Computed values

Crystal  Space group  Method  Remark  Maximum zone-center phonon frequency (no LO-TO splitting) [1/cm]
Bi2 Mg1 O6 Pt1  P2₁/c, monoclinic  r2SCAN meta-GGA  without LO-TO splitting  639